r2SCAN-D4/SMD//B3LYP-D4 gives the aqueous cleavage of the Si-O bond of Si(OH)-O at a bridgehead of the cage Si(OSiH2O)3SiH (a cluster model of SiO2) by OH⁻ (3 extra explicit H2O, [etchant] = 1 M, associative pathway) (remark: this method missed its lab check; the change with temperature is unreliable) a log10 of the pseudo-first-order Eyring rate constant per bond in s⁻¹ at 80 °C and 1 mol/L etchant of 4.1.